Calculated properties

When a Cl atom (in ClOS; bonded to S) of reacted SOCl2 (split into ClOS (on Si) and Cl (on Si)) on Si(111), with one H on each top Si atom (coverage 0.87 per nm²) is calculated with HSE06 ΔSCF on r2SCAN+rVV10 geometries (remark: its lab check passed, but had no case like this; other products may be lower; less sure, as electrons probably drifted into a level that the hole pulls down), the core-level Cl 2p3/2 binding energy (from the vacuum level of the adsorbate-free surface, calibrated to one measured line) is 204.65 eV.
When an O atom (bonded to 2 In and 2 Ga; 2.39 Å from the defect) at interstitial H (charge -1; as H on metal; nearest metals In at 1.8 Å, In at 1.9 Å, Zn at 3.0 Å, In at 3.2 Å and Ga at 3.2 Å) in amorphous indium gallium zinc oxide with an atomic ratio of In:Ga:Zn = 3:2:1 is calculated with r2SCAN (remark: not checked against measurements; a learned potential made the glass; usually not the lowest form at this charge; includes a lasting rearrangement of the glass; without the cell's charged background, about 0.2 eV higher per unit of positive charge; with the core hole its sign may differ), the initial-state O 1s binding-energy shift (relative to its element's mean in the defect-free film) is 0.34 eV and the initial-state O 1s binding-energy shift (relative to the same atom without the defect) is -0.26 eV.
We ran transition-state theory on RPBE//r2SCAN+rVV10 on the reaction H2(g) + Cl* → H* + HCl(g) (exchange with a surface group; the molecule's H atom bonds to the surface group's Cl atom, and the rest of the molecule stays on the surface) at a surface Ga atom on otherwise clean GaAs(001) c(4x4)α (a neighbouring As bears H, the dimer is the middle one of its block, 1.28 nm² cell) (remark: not checked against measurements) and found that its log10 of the rate of crossing the barrier in s⁻¹ (from the gas at 1 Torr, per free site, 400 °C) is -7.6, its log10 of the rate of crossing the barrier in s⁻¹ (from the gas at 1 Torr, per free site, 550 °C) is -5.4 and its log10 of the rate of crossing the barrier in s⁻¹ (from the gas at 1 Torr, per free site, 700 °C) is -3.9.
We ran r2SCAN on a regular Sn-O bond near the interface of amorphous SiO2 on rutile SnO2(101) (0.8 Å into the rutile SnO2 from interface 1, total charge 0, reaction: Sn-O + H2 → Sn-H + H-O) (remark: one path at one site in one model; the bonds that change differ from those named; only H's modes are counted; not checked against measurements) and found that its zero-point correction to the forward barrier (with hydrogen) is -0.102 eV, its zero-point correction to the forward barrier (with deuterium) is -0.072 eV, its zero-point correction to the reverse barrier (with hydrogen) is -0.117 eV, its zero-point correction to the reverse barrier (with deuterium) is -0.083 eV, its zero-point correction to the reaction energy (with hydrogen) is 0.015 eV and its zero-point correction to the reaction energy (with deuterium) is 0.011 eV.
We ran DD-PBE0 on HSE06 geometries on Al on Zr's site next to Hf on Zr's site in monoclinic ZrO2 in P21/c (charge 0, spin 1/2, about C1 symmetry, nucleus: Al with 6 O at 1.85 to 2.11 Å, part of the defect, 2.11 Å from the atom with the most spin) (remark: a lower, rearranged state exists) and found that its quadrupole coupling eQVzz/h of ²⁷Al is 6.44 MHz and its net spin on the atom (in its Voronoi cell) is -0.007 electrons.
We ran r2SCAN on vanadium (V, which isn't a vacancy) on Mg's site in MgO in Fm-3m (in its lowest form at each charge) (remark: not checked against measurements) and found that its relaxation volume (charge +2, Fermi level at the valence band top) is 2.1 Å³ and its relaxation volume (charge +2, Fermi level at the conduction band bottom) is 21.7 Å³.
We ran HSE06 on interstitial H near the interface of SiO2 on the polar faces of 4H-SiC (model 3) (5.0 Å into the amorphous SiO2 from interface 1, the Si face, (0001), of 4H-SiC against SiO2, bonded to 1 O at charge +1, bonded to 1 Si at charge -1) (remark: one site in one model) and found that its net spin moment (charge state +1) is 0.00 μB, its length of the H atom's shortest bond, to O (charge state +1) is 0.993 Å and its intrinsic atomic orbital (IAO) charge of the H atom (charge state +1) is 0.43 e.
When the wet-etch reaction in which aqueous OH⁻ breaks the Si-Si bond of silicon modeled as a Si(SiH3)F2-SiH3 cluster (2 further explicit waters, etchant at 1 mol/L, associative path) is calculated with PBE0-D3(BJ)/SMD//B3LYP-D4 (remark: this method missed its lab check), the Gibbs energy of the reactant complex relative to the separated reactants (25 °C) is 38.0 kJ/mol, the Gibbs energy of the first intermediate relative to the separated reactants (adduct, 25 °C) is -59.9 kJ/mol, the Gibbs energy of the second transition state relative to the separated reactants (Si-Si breaks, 25 °C) is -20.2 kJ/mol, the Gibbs energy of the second intermediate relative to the separated reactants (with the bond broken and a new group on the center, 25 °C) is -31.3 kJ/mol, the Gibbs energy of the third transition state relative to the separated reactants (H transfer, 25 °C) is -30.0 kJ/mol and the Gibbs energy of the product complex relative to the separated reactants (25 °C) is -152.6 kJ/mol.
We ran B3LYP-D4/C-PCM on the first transition state in the aqueous cleavage of the Si-O bond of Si(C6H5)(OH)2-OSiH3 (a cluster model of a low-k film or a silane's monolayer) by HF2⁻ (3 further explicit waters, etchant at 1 mol/L, associative path; at this point: Si-F forms) and found that its Si-O distance (bond to the leaving group) is 1.691 Å, its magnitude of the imaginary frequency is 138 cm-1, its Si-F distance (forming bond) is 2.191 Å and its angle between the forming bond and the bond to the leaving group is 175 degrees.
We ran r2SCAN on a substitutional Sc impurity at the Al site adjacent to a N interstitial in wurtzite AlN in P6_3mc (charge -3, atom: N with 5 Al at 1.91 to 2.03 Å, 1 Sc at 2.12 Å and 3 N at 2.28 to 2.33 Å, part of the defect) and found that its Bader charge of N (ground state) is -2.30 e and its change in the Bader charge of N (from the perfect crystal) is 0.10 e.
We ran rev-vdW-DF2 on Ru(CO)5 adsorbed on Ru(0001) already carrying 7.5 NH adsorbates per square nanometre (1.59 nm² cell) (remark: this method missed its lab check on clean surfaces; a ligand is bound by another atom than usual; an adsorbed state may be short-lived; it may split as it lands; the layer has a lower arrangement that the search missed) and found that its adsorption energy (negative if bound) is -4.39 eV and its change in adsorption energy from the clean surface (positive if weaker) is 0.16 eV.
We ran transition-state theory on r2SCAN+rVV10 on the reaction Mg-O + NH3 → Mg-NH2 + H-O of one molecule with one Mg-O bond in amorphous-phase CaMgSi2O6 (at one 2.19 Å bond picked as typical, with the attacked Mg bonded to 6 O, and the leaving O to 1 Si, 2 Mg and 1 Ca at angles of 93°, 113° and 138° to the bond) (remark: not checked against measurements; a learned potential made the glass; other bonds change too; may be several orders of magnitude too high; the search is unsure in glasses with a metal; no tunnelling or back reaction) and found that its log10 of the rate per bond in s⁻¹ (in equilibrium with the gas at 1 bar, 25 °C) is -21.9.
When the ligand transfer F* + Hacac → acac* + HF, which hands acac to a top Al atom (originally bonded to 5 F) on α-AlF3(01-12) at the pentacoordinated surface site (1.92 nm² cell) is calculated with r2SCAN+rVV10, the zero-point correction to the adsorption energy before reaction is 0.04 eV and the zero-point correction to the reaction energy (from the separated reactants to the separated products) is -0.09 eV.
We ran PBEsol on a single Zn atom adsorbed on monolayer MoTe2 (unreacted with the surface) (remark: the same calculation in r2SCAN+rVV10 missed its lab check) and found that its binding energy against the free atom (positive if bound) is 0.20 eV.
We ran transition-state theory on PBEsol on C/Ir(110) (single adatom) (remark: the same calculation in r2SCAN+rVV10 missed its lab check on barriers) and found that its rate per path of hopping in the easiest direction (25 °C) is 0.021 s⁻¹, its rate per path of hopping in the easiest direction (100 °C) is 20 s⁻¹, its rate per path of hopping in the easiest direction (250 °C) is 48000 s⁻¹ and its rate per path of hopping in the easiest direction (400 °C) is 3.7e+06 s⁻¹.
When a near-interface V_O–H defect in the Al2O3/GaN(0001) stack (1.1 Å into the amorphous Al2O3 from interface 1, the Ga face, (0001), of GaN against Al2O3) is calculated with TASK (remark: one site in one model; the passivant doesn't stay bonded at the defect; includes a wider rearrangement of the stack; the same calculation in HSE06 missed its lab check), the transition level above valence band of GaN (+3/+1) is 0.50 eV.
We ran LDA on PBEsol geometries on anti-site disordering in Al3Ti in I4/mmm (D022 structure, long-range order parameter 0.89, where 1 is ordered and 0 random, begun with parallel moments) (remark: relaxed without spin) and found that its density of states at the Fermi level is 0.50 states/(eV atom) and its energy above the perfect crystal is 0.057 eV/atom.
We ran ωB97M-V//r2SCAN+rVV10 on the reaction Y* + 3 F* + 3 CH4(g) → Y(CH3)3(g) + 3 HF(g) at the added Y atom (originally bonded to 6 F) on YF3(010) with a single YF3 unit added (1.66 nm² cell) (remark: r2SCAN+rVV10 missed its lab check on which materials etch) and found that its overall reaction energy per atom removed is 11.61 eV.
We ran binary-encounter-Bethe (BEB) theory on G0W0 levels//ωB97X-D3(BJ) on gaseous BCl(OH)2 (name: chlorodihydroxyborane) (remark: this method missed its lab check) and found that its peak total electron-impact ionization cross section is 8.56 Å².
We ran r2SCAN on a substitutional Co impurity at the Sn site in rutile SnO2 (in its lowest form at each charge) (remark: the spin is unsure; not checked against measurements) and found that its relaxation volume (charge +1, Fermi level at the valence band top) is -10.3 Å³ and its relaxation volume (charge +1, Fermi level at the conduction band bottom) is -1.8 Å³.
When polar o-phase (Pca21) Hf0.5Zr0.5O2 containing uncompensated O vacancies at a site concentration of 1.56% (clamped to the polar phase's (111) plane at 0% biaxial strain, in its own lowest orientation, one quasi-random Hf16Zr16O63 cell) is calculated with r2SCAN+rVV10, the volume per cation site is 33.45 Å³ and the mean in-plane stress (positive if tensile) is 0.2 GPa.
When solid C9H20BN (SMILES [BH3-][N+]12CCCCC1CCCC2) (molecular crystal, space group Pnma, 4 formula units per primitive cell) is calculated with rev-vdW-DF2 (remark: this method missed its lab check on differences between like compounds), the change in zero-point energy on sublimation is -3.2 kJ/mol.
We ran r2SCAN on an O atom (bonded to 3 In; 2.41 Å from the defect) at interstitial H (charge -1; as a hydroxyl; nearest metals In at 2.6 Å, In at 3.0 Å, In at 3.0 Å, In at 3.3 Å and In at 3.3 Å) in a-InZnO (In:Zn = 5:1) (remark: not checked against measurements; a learned potential made the glass; the structure isn't a minimum in HSE06; it may ionize in a larger cell; metals trap two of the electrons, and in HSE06 such forms are almost never as stable as charge +1; includes a lasting rearrangement of the glass; without the cell's charged background, about 0.2 eV higher per unit of positive charge; with the core hole its sign may differ) and found that its initial-state O 1s binding-energy shift (relative to its element's mean in the defect-free film) is 0.16 eV and its initial-state O 1s binding-energy shift (relative to the same atom without the defect) is 0.34 eV.
When La on Zr's site next to P on Si's site in ZrSiO4 in I41/amd (charge -2, C1 symmetry) is calculated with r2SCAN, the mean distance from P to 3 O neighbours (for the defect's P) is 1.565 Å and the net spin moment is 0 μB.